Simulation summary

crystal, case, method, remark, initial-state Zn 1s binding-energy shift (relative to its element's mean in the defect-free film) [eV], initial-state Zn 1s binding-energy shift (relative to the same atom without the defect) [eV]
amorphous InGaZnO4, "Zn atom (bonded to 5 O; 3.68 Å from the defect) at interstitial H (charge -1; as H on metal; nearest metals Zn at 1.7 Å, Zn at 1.8 Å, In at 2.2 Å, Zn at 2.5 Å and In at 3.2 Å)", DFT (r2SCAN), "not checked against measurements; a learned potential made the glass; usually not the lowest form at this charge; without the cell's charged background, about 0.2 eV higher per unit of positive charge; with the core hole its sign may differ", -0.50, -0.02